fergusonite YNbO<sub>4</sub> (#15), temperature: 600 by Boltzmann equation in PET-MAD, on a structure that the potential relaxed and DFT didn't -> average κ<sub>L</sub> at 600 K (MLIP, BTE) 2.74 W m⁻¹ K⁻¹, maximum directional lattice thermal conductivity κ<sub>lat</sub> at T = 600 K (BTE with MLIP force constants) 3.32 W m⁻¹ K⁻¹, smallest principal value of the MLIP-based BTE lattice thermal conductivity tensor at 600 K 2.11 W m⁻¹ K⁻¹, ratio of κ<sub>L</sub> along the most conductive direction to that along the least conductive at 600 K (Boltzmann transport, ML interatomic potential) 1.57, κ<sub>L</sub>,avg (600 K, isotopically pure, BTE, MLIP) 2.74 W m⁻¹ K⁻¹, MLIP-predicted mean relative line width of the phonon modes at 600 K from the Peierls-Boltzmann equation 5.4 %
orthorhombic-II ZrO<sub>2</sub>, temperature: 600 by Boltzmann equation in PET-MAD (on a structure that the potential relaxed and DFT didn't) -> average κ<sub>L</sub> at 600 K (MLIP, BTE) 3.70 W m⁻¹ K⁻¹, maximum directional lattice thermal conductivity κ<sub>lat</sub> at T = 600 K (BTE with MLIP force constants) 4.30 W m⁻¹ K⁻¹, smallest principal value of the MLIP-based BTE lattice thermal conductivity tensor at 600 K 3.20 W m⁻¹ K⁻¹, ratio of κ<sub>L</sub> along the most conductive direction to that along the least conductive at 600 K (Boltzmann transport, ML interatomic potential) 1.34, κ<sub>L</sub>,avg (600 K, isotopically pure, BTE, MLIP) 3.80 W m⁻¹ K⁻¹, MLIP-predicted mean relative line width of the phonon modes at 600 K from the Peierls-Boltzmann equation 5.5 %